amorphous In-Ga-Zn-O (In:Ga:Zn = 4:2:3), hydroxyl's O at interstitial H (charge -1; with two electrons trapped on metals)
functional: LAK ΔSCF on r²SCAN geometries
remark: a learned potential made the glass; without the cell's charged background, about 0.2 eV higher per unit of positive charge; most sites may ionize in a larger cell; some sites include a lasting rearrangement of the glass; most sites are probably less stable than at charge +1
mean shift in O 1s core-electron binding energy (ΔCEBE) across 23 sites, measured from the oxygen average in the defect-free film: 1.21 eV
ΔBE(O 1s) relative to the O mean in the defect-free film (min of 23 sites): 0.62 eV
O 1s core-level binding energy shift relative to the O average in the defect-free film (maximum over 23 sites): 2.00 eV
site-averaged oxygen 1s core-electron binding energy shift (ΔCEBE) for the 3 sites bonded to 1 gallium and 1 zinc atoms, relative to the oxygen mean in the defect-free film: 1.40 eV
O 1s ⟨ΔEb⟩ over the 4 sites with bonds to 2 In (zero at the mean O binding energy of the film without defects): 1.02 eV
site-averaged oxygen 1s core-electron binding energy shift (ΔCEBE) for the 5 sites bonded to 2 indium and 1 zinc atoms, relative to the oxygen mean in the defect-free film: 1.11 eV

Ru(0001) with 1 ML of H in fcc sites, O atom (in OH; bonded to H, and to 3 Ru of the surface) of reacted atomic O (turned into OH (with H from the slab, on Ru)), adsorbate coverage of 0.99 per nm²
functional: r²SCAN ΔSCF on r²SCAN+rVV10 geometries
remark: not checked against measurements; other products may be lower
O 1s CLS relative to O coordinated to 2 H in an isolated H2O molecule, with the pre-adsorption surface work function added: -3.49 eV
initial-state contribution to ΔCEBE(O 1s) w.r.t. O bonded to 2 H in an isolated H2O molecule, with the work function φ of the adsorbate-free slab added: 1.80 eV
O 1s binding-energy shift due to final-state effects, relative to oxygen bonded to 2 hydrogen atoms in gaseous H2O, after adding the work function of the surface without adsorbates: -5.29 eV

Si(001)/SiO2/HfO2 structure with lanthanum incorporated in the gate dielectric, O atom (bonded to 1 Si at 1.59 Å and 1 Hf at 1.99 Å with an angle of 140°; 2.5 Å into the amorphous SiO2 from the SiO2/HfO2 interface nearest the channel's lower face) in a stack
functional: HSE06 ΔSCF
remark: atoms' shifts narrowly missed their lab check; one small model of the interface
ΔEB(O 1s) relative to the average inside the amorphous SiO2 on the upper channel face: -1.73 eV

amorphous In-Ga-Zn oxide (In:Ga:Zn = 3:2:1), O atom (of a hydroxyl; neighbours Ga at 1.89 Å (which has 3 O), In at 2.13 Å (6 O); H at 1.008 Å; 1.01 Å from the defect) at an O vacancy holding two H (charge +2; as one H on metal and a hydroxyl; the missing O was bonded to 2 In, 1 Ga and 1 Zn; nearest metals Ga at 1.9 Å, Zn at 2.4 Å, In at 2.7 Å, In at 3.0 Å and In at 3.7 Å)
functional: HSE06 ΔSCF on r²SCAN geometries
remark: a learned potential made the glass; without the cell's charged background, about 0.2 eV higher per unit of positive charge
O 1s core-level binding energy shift relative to the O average in the defect-free film: 1.58 eV

amorphous In-Ga-Zn oxide (In:Ga:Zn = 2:2:1), O atom (neighbours Zn at 1.89 Å (which has 4 O), In at 2.05 Å (5 O), In at 2.07 Å (6 O)), defect-free, quenched sample 2
functional: r²SCAN ΔSCF
remark: not checked against measurements; a learned potential made the glass
O 1s core-level binding energy shift relative to the O average in the defect-free film: -0.75 eV

amorphous La2O3 on amorphous SiO2, O atom (bonded to 3 La at 2.29 to 2.63 Å; 2.4 Å into the amorphous La2O3 from the interface) in a stack
functional: PBEsol ΔSCF on HSE06 geometries
remark: atoms' shifts narrowly missed their lab check; one small model of the interface
ΔEB(O 1s) referenced to the average line position inside the a-La2O3 layer: -0.03 eV
initial-state O 1s CLS (vs. a-La2O3 interior average): 0.01 eV
total minus initial-state O 1s core-level shift (both relative to the mean line inside the amorphous La2O3): -0.04 eV

hydroxylated anatase TiO2(001), with 4.7 terminal OH per nm², O atom (in C9H21O3Ti; bonded to C and Ti; accepting an H bond from O; one of 3 alike) of the adsorbed product of the step O-H* + Ti(OiPr)4 → O-Ti(OiPr)3* + iPrOH, coverage 0.78 per nm²
functional: r²SCAN ΔSCF on r²SCAN+rVV10 geometries
remark: not checked against measurements; the real surface's full reconstruction is left out; the product may have lower forms
core-level O 1s binding-energy shift (relative to O bonded to C and Ti in gaseous Ti(OiPr)4): -0.31 eV
initial-state part of the O 1s shift (relative to O bonded to C and Ti in gaseous Ti(OiPr)4): 0.72 eV
final-state (screening) part of the O 1s shift (relative to O bonded to C and Ti in gaseous Ti(OiPr)4): -1.03 eV

amorphous InGaZnO4 (cooled at 3 K/ps), O atom (neighbours Ga at 1.85 Å (which has 4 O), Ga at 1.90 Å (4 O), In at 2.08 Å (5 O); 2.53 Å from the defect) at an O vacancy holding one H (charge +1; as H on metal; the missing O was bonded to 1 In and 2 Ga; nearest metals Ga at 1.5 Å, Ga at 2.0 Å, In at 2.5 Å, In at 3.2 Å and Ga at 3.6 Å)
functional: LAK ΔSCF on r²SCAN geometries
remark: not checked against measurements; a learned potential made the glass; includes a lasting rearrangement of the glass; without the cell's charged background, about 0.2 eV higher per unit of positive charge
O 1s core-level binding energy shift relative to the O average in the defect-free film: 0.92 eV

bare Mo(110) surface, O atom (bonded to H and C, and to Mo of the surface) of intact adsorbed BuOH, adsorbate coverage of 0.89 per nm²
functional: RPBE ΔSCF on r²SCAN+rVV10 geometries
remark: not checked against measurements
core-level O 1s binding-energy shift (relative to O bonded to H and C in gaseous BuOH, after adding the adsorbate-free surface's work function): -0.71 eV

a-In-Ga-O (cation ratio In:Ga = 3:1), O atom (neighbours Ga at 1.83 Å (which has 4 O), Ga at 1.87 Å (4 O), In at 2.27 Å (6 O); 2.13 Å from the defect) at an O vacancy (charge +2; the missing O was bonded to 1 In and 2 Ga; nearest metals Ga at 2.0 Å, Ga at 2.1 Å, In at 2.2 Å, Ga at 3.2 Å and In at 3.2 Å)
functional: LAK ΔSCF on r²SCAN geometries
remark: not checked against measurements; a learned potential made the glass; without the cell's charged background, about 0.2 eV higher per unit of positive charge
O 1s core-level binding energy shift relative to the O average in the defect-free film: 0.97 eV

ZB InP, O(P)–V(In), charge -2, atom: O with 3 In at 2.17 Å, part of the defect
functional: HSE06 ΔSCF on r²SCAN geometries
remark: such values missed their lab check; one k-point can split like atoms by about 0.3 eV
O 1s core-level shift with respect to O_P in the +1 charge state: -1.25 eV

Si(001)–SiO2 interface model 2, O atom (bonded to 2 Si at 1.61 to 1.62 Å with an angle of 159°; 3.5 Å from the defect's centre; 0.2 Å into the Si from the interface) at a Si dangling bond (backed by three O) (charge 0; spin moment 1 μB; 2.6 Å into the amorphous SiO2 from the interface) in a stack
functional: PBEsol ΔSCF on HSE06 geometries
remark: atoms' shifts narrowly missed their lab check; one small model of the interface; the mean of any spin-split line
XPS binding-energy shift of O 1s from the same atom's defect-free value: 0.01 eV

α-Al2O3 [#167], Si(Al)–V(O), charge -1, atom: O with 1 Si at 1.84 Å and 3 Al at 1.86 to 2.14 Å, 1.8 Å from the defect
functional: PBEsol ΔSCF on r²SCAN geometries
remark: such values missed their lab check
O 1s core-electron binding energy shift (ΔCEBE) relative to the pristine lattice: -0.05 eV

TaN(001)/amorphous SiO2/TaN(001) with an excess of 4.0 O atoms nm⁻², O atom (bonded to 2 Si at 1.64 to 1.66 Å with an angle of 134°; 5.3 Å into the amorphous SiO2 from the electrode's outer plane) in a stack
functional: r²SCAN ΔSCF
remark: atoms' shifts narrowly missed their lab check; one small model of the interface; the shift's zero is unsure by a few tenths of an eV
O 1s CLS vs. mean BE in a-SiO2 at 3–5.5 Å from the metal: -0.03 eV

hydroxylated α-cristobalite SiO2(101) (single silanols, 4.9 OH/nm²), O atom (in C2H6InO3; bonded to 2 O) of the adsorbed product of the step O-InMe2* + O3 → O-InMe(OOOMe)* (earlier: InMe3 binds at O-H and loses Me as CH4), adsorbate coverage of 0.61 per nm²
functional: r²SCAN ΔSCF on r²SCAN+rVV10 geometries
remark: not checked against measurements; the product may have lower forms
core-level O 1s binding-energy shift (relative to O bonded to 2 O in gaseous O3): -6.85 eV
initial-state part of the O 1s shift (relative to O bonded to 2 O in gaseous O3): -4.77 eV
final-state (screening) part of the O 1s shift (relative to O bonded to 2 O in gaseous O3): -2.08 eV

amorphous Al2O3 on amorphous InGa3Zn2O8, O atom (bonded to 1 H at 0.98 Å, 1 Ga at 1.99 Å, 1 Zn at 2.17 Å and 1 In at 2.44 Å; bonded to the added H; 4.0 Å into the amorphous InGa3Zn2O8 from the interface) at Hf on Ga's site with added H (charge +2; 2.5 Å into the amorphous InGa3Zn2O8 from the interface) in a stack
functional: HSE06 ΔSCF
remark: atoms' shifts narrowly missed their lab check; one small model of the interface; includes a wider rearrangement of the stack
O 1s XPS peak shift toward higher binding energy from the average position inside the amorphous InGa3Zn2O8 before the defect is introduced: 1.82 eV